[DFT (PBEsol)] Co impurity at the Σ17 (410)/[001] symmetric tilt boundary of fcc Cu, segregant areal density 1.26 nm^-2 (remark: the same calculation in r2SCAN missed its lab check; the functionals disagree on the sign): most negative segregation energy among the sites, from the most stable site in bulk Cu (negative = attractive) = 0.19 eV